Simulation summary

compound	space group	case	method	remark	result
clean Si(111)-2×2 adatom surface	-	reaction B(CH3)3(g) → B(CH3)2* + CH3* (dissociative adsorption; B(CH3)2 goes to the Si rest atom and CH3 to the Si adatom) at an adatom and the nearest rest atom (bare Si and bare Si), cell cross-section 1.54 nm² parallel to the surface	RPBE//r2SCAN+rVV10	r2SCAN+rVV10 missed its lab check on barriers	barrier height referenced to the adsorbed state 0.87 eV; apparent barrier referenced to separated reactants 1.05 eV; reverse barrier 1.98 eV; E_a,overall (largest energy increase from any state to a later one) 1.05 eV
Ru-Al compound Ru₂Al₃	I4/mmm, #139	freestanding (110) thin film (t = 1.31 nm), 6-monolayer film, J ∥ [1-10], 300 K	r²SCAN	not checked against measurements	ballistic electrical conductance per unit width with a rigid -0.2 eV shift of the Fermi level 8.89 G₀/nm; ballistic electrical conductance per unit width with a rigid -0.1 eV shift of the Fermi level 8.58 G₀/nm; ballistic electrical conductance per unit width with a rigid +0.1 eV shift of the Fermi level 7.05 G₀/nm; ballistic electrical conductance per unit width with a rigid +0.2 eV shift of the Fermi level 5.62 G₀/nm
titanium silicide (TiSi)	Pnma, #62	Pd interstitial defect	PBEsol on r2SCAN geometries	not checked against measurements	solution energy of Pd relative to bulk Pd 3.05 eV
3C-SiC	-	Co substitutional on Si, 3C polytype, charge -1, spin 2, about D2d symmetry, nucleus: C with 4 Si at 1.88 to 1.89 Å, 3.61 Å from the atom with the most spin, mean of 8 alike	r2SCAN on HSE06 geometries	-	site spin magnetisation (Voronoi-cell integration) 0.003 electrons
Si₀.₅Ge₀.₅(100)-(2×1):H with one H per dimer atom	-	surface Si atom (bonded to 2 Si and Ge, and to Sn of the adsorbate; 0.1 Å below the adsorbate-free surface's top heavy atom) beside the adsorbed product of the step Si-H* + Sn(NMe2)4 → Si-Sn(NMe2)3* + HNMe2, 0.82 nm⁻² coverage	HSE06 ΔSCF on r2SCAN+rVV10 geometries	its lab check passed, but had no case like this; one random arrangement of the alloy; the product may have lower forms	binding energy E_b of the silicon 2p3/2 level with respect to the vacuum level of the surface without adsorbates (calibrated to one measured line) 104.10 eV; Si 2p3/2 binding energy shift relative to the substrate peak 0.10 eV
interstitial H near the interface of amorphous La2O3 on amorphous HfO2	-	2.6 Å into the amorphous HfO2 from interface 1, bonded to 1 O at charge +1, bonded to 1 Hf + 2 La at charge -1, Fermi level at the VBM of amorphous La2O3, against H2 molecules	HSE	one site in one model; not converged with the cell's size; not checked against measurements	formation energy (q = +1) -2.50 eV
the reaction Si2H6* → 2 SiH3* on Si-terminated NiSi2(111) precovered with 15.6 Ni per nm²	-	1.15 nm² cell	rev-vdW-DF2	this method missed its lab check on clean surfaces' barriers; the surface itself rearranges; it binds differently on the clean surface	transition-state energy relative to that on the clean surface, both referenced to the gas phase -2.77 eV
Al impurity replacing Hf at the 180° DW on (010) in the polar o-phase (Pca2_1) of HfO₂	-	tetragonal pattern preserved, polar layers aligned, ε = -2% biaxial ⊥ polar axis, q = -1, site (0, 0, 0) in the non-polar parent cell, 52 Å² of wall per defect, O kept within its cation tetrahedron during wall motion	r2SCAN+rVV10	not checked against measurements; the wall slides freely from some places; a well on the path isn't counted; uncorrected for its images' field, which can attract the wall	largest overall uphill energy for the domain wall to get past the defect, easier of the two directions 0.382 eV; overall activation energy for the domain wall to cross the defect, harder direction 0.382 eV
monoclinic Ga₂O₃	-	Zn substitutional on Ga next to a H interstitial defect, on Ga bonded to 4 O at 1.84 Å on average, magnetization 1 μB per cell at charge +1 and 0 μB per cell at charge 0	HSE	such values missed their lab check	effective mode energy in charge state +1, one-dimensional +1/0 configuration coordinate 33 meV; reorganisation energy λ for q = 0, starting at the q = +1 equilibrium geometry 1.34 eV; S_HR in charge state 0, from the geometry of charge state +1 31; effective mode energy in charge state 0, one-dimensional +1/0 configuration coordinate 39 meV; 0 K emission peak width (FWHM) for capture of a CBM electron by the +1 charge state 0.62 eV
amorphous In-Ga oxide (In:Ga = 2:1)	-	Ga atom (bonded to 4 O; 3.43 Å from the defect) at interstitial H (charge +1; as a hydroxyl; nearest metals Ga at 2.4 Å, Ga at 2.4 Å, Ga at 2.4 Å, In at 2.8 Å and In at 2.9 Å)	r²SCAN	such values missed their lab check; a learned potential made the glass	NQCC C_Q for Ga-71 14.7 MHz; η_Q 0.81
adsorbate-free Au(111) surface	-	ordered monolayer of the phosphonic acid C12H11O3P (R-PO(OH)2 → RPO3H* + ½ H2, R = biphenyl-4-yl), 1-molecule cell, 3.43 molecules/nm²	r2SCAN+rVV10 on rev-vdW-DF2 geometries	this kind of calculation missed its lab check; such changes were mostly too negative; without the herringbone reconstruction	work function shift ΔΦ on coating -0.74 eV
polar o-phase of Hf₀.₅Zr₀.₅O₂ (Pca2₁)	-	(011) thin film, in-plane biaxial strain +2%, one Hf₁₆Zr₁₆O₆₄ quasirandom supercell, homogeneous ferroelectric switching along the polar/spacer layer-exchange path	HSE06 on r2SCAN+rVV10 geometries	not checked against measurements	barrier height for polarization switching 61.5 meV per formula unit
bare Pt(111) slab	-	C atom (in C2H5; bonded to 3 H and C) of the adsorbed product of the step ZnEt2 → ZnEt* + Et*, 0.94 nm⁻² coverage	r2SCAN+rVV10	the program warned about the relaxation's electronic state; the product may have lower forms	shortest C–H bond 1.09 angstrom; maximum bond distance r_max(C–H) 1.10 angstrom; carbon–carbon bond length 1.51 angstrom; vertical offset Δz from the highest non-H atom of the pre-adsorption surface 3.0 angstrom
low quartz (SiO₂)	-	C substitutional on Si next to a H interstitial defect, N↑ − N↓ equivalent to 0 μB at q = +1 and 1 μB at q = 0, higher-lying local minimum at q = +1	r²SCAN	it has rearranged away from the named sites; one charge is never the lowest (negative U); such values missed their lab check	reorganisation energy λ for q = +1, starting at the q = 0 equilibrium geometry 2.67 eV; reorganisation energy λ for q = 0, starting at the q = +1 equilibrium geometry 2.00 eV
cubic diamond (C)	-	Be substitutional, defect charge +1, spin moment 3 μ_B, concentration 1·10²⁰ cm⁻³, neglecting scattering by free electrons and holes	r2SCAN + T-matrix and Boltzmann transport	this method missed its lab check on dopants that give free carriers; leaves out scattering by the defect's spin or reorientation	reduction in lattice thermal conductivity at 300 K 63 %; defect contribution to the thermal resistivity at 300 K 0.72 m K/kW
SiH₄(ad) → SiH₃(ad) + H(ad) on Ni/Si-terminated NiSi(111) precovered with CH₂CHCH₂ at 1.7 × 10¹⁴ cm⁻²	-	1.16 nm² of surface per periodic cell	optB88-vdW//rev-vdW-DF2	the same calculation in rev-vdW-DF2 missed its lab check on clean surfaces' barriers	reverse reaction barrier with respect to separately adsorbed products 1.45 eV; transition-state energy relative to the gas-phase reactant -0.05 eV
TS2 (aqueous Si–Ge cleavage by HF₂⁻, Si(OH)₃-Ge(GeH₃)₃ cluster model of SiGe)	-	3 further explicit waters, etchant at 1 mol/L, associative path; at this point: Si-Ge breaks	ωB97M-V/SMD//B3LYP-D4	-	WBI of the Si–Ge bond to the leaving group 0.43; IAO atomic charge at the Si centre 1.81 e; leaving-germanium IAO charge -0.39 e
β-Si₃N₄(0001) (clean, reconstructed surface)	-	recoil ejection of Si from the surface, kick along the outward normal to the Si atom, which has 3 Si-N bonds to the surface and lies 0.66 Å below the highest atom, 1.50 nm² cell at 0 K, one trajectory after a recoil of 17.81 eV, the departing fragment being the kicked atoms with any ligands that hung on them, less any that have broken away	r2SCAN molecular dynamics	-	decelerating force on the departing fragment at 4.96 fs 5.35 eV/Å; decelerating force on the departing fragment at 10.27 fs 3.15 eV/Å; decelerating force on the departing fragment at 14.92 fs 3.60 eV/Å; decelerating force on the departing fragment at 20.92 fs 5.38 eV/Å; decelerating force on the departing fragment at 27.77 fs 5.35 eV/Å; decelerating force on the departing fragment at 34.46 fs 4.44 eV/Å
cobalt silicide (CoSi₂)	Fm-3m, #225	random vacancies on the Si sublattice, 12.1 per 100 lattice sites, i.e. 18% of the Si sublattice, ferromagnetic initialization	GGA-PBEsol	the lattice partly rebuilt itself on relaxing; a cell changed shape, which a film might not allow; not fully relaxed	theoretical density 5.22 g/cc; volume change relative to the perfect crystal with the same number of lattice sites (uncertainty at least 0.5 percentage points) -11.1 %
Mn diffusion along the coincidence interface between Cu (111) and the Ta-terminated (0001) face of WC-type TaN	-	4:3 heterointerface supercell, azimuthal angle 30°, misfit strain of -0.6% and -0.6% accommodated in TaN	RPBE	the same calculation in r2SCAN missed its lab check; an idealized interface	E_m of the substitutional Mn–Cu vacancy pair along [-101] 0.56 eV; E_m of the substitutional Mn–Cu vacancy pair along [1-21] 0.56 eV
a-GaZnO (Ga:Zn = 1:1)	-	O atom (bonded to 2 Ga and 1 Zn; 2.71 Å from the defect) at interstitial H (charge +1; as a hydroxyl; nearest metals Ga at 2.3 Å, Zn at 2.4 Å, Zn at 2.5 Å, Ga at 2.7 Å and Ga at 2.8 Å)	HSE06 on r2SCAN geometries	such values missed their lab check; a learned potential made the glass	C_Q(¹⁷O) 5.38 MHz
B2H6 adsorbed on bare θ-TaN(0001), ending in Ta	-	coverage 1.12 per nm², reacted: split into BH (on Ta), 3 × H (on Ta) and BH2 (on Ta), 5 B-H bonds opened	RPBE	the same calculation in r2SCAN+rVV10 missed its lab check; the surface is metastable, as it has a lower form	adsorption energy with surface reaction, referenced to the gas-phase molecule (exothermic negative) -5.24 eV
Mg/Mg(0001), single adatom at a B-type step	-	-	RPBE	-	relative energy of the lower-edge step site (terrace = 0) -0.622 eV
a-InZnO (In:Zn = 1:1)	-	In atom (with a share of the trapped electrons; neighbours O at 2.13, 2.15, 2.23 and 2.28 Å; nearest metal Zn at 2.61 Å; 4.44 Å from the defect) at interstitial H (charge -1; as a hydroxyl; nearest metals Zn at 2.3 Å, In at 2.5 Å, Zn at 2.5 Å, Zn at 2.7 Å and In at 3.0 Å)	HSE06 ΔSCF on r2SCAN geometries	not checked against measurements; a learned potential made the glass; it may ionize in a larger cell; metals trap two of the electrons, and in HSE06 such forms are almost never as stable as charge +1; includes a lasting rearrangement of the glass; without the cell's charged background, about 0.2 eV higher per unit of positive charge	In 3d core-level binding energy shift relative to the In average in the defect-free film -0.84 eV